Computed values

Q: What does optB86b-vdW give for monoclinic Ga₂O₃?
A: The bulk modulus is 163 GPa.
Experimentally, it has a bulk modulus of 185 GPa (β, Voigt average from measured single-crystal stiffnesses).

Q: What does LAK give for CsTi₃Bi₅ [P6/mmm]?
A: The bulk modulus is 24 GPa.